{"compound": "trigonal In4SSe2Te", "space_group": "P3m1", "method": "HSE06@PBE", "calculated band gap [eV]": 0.73}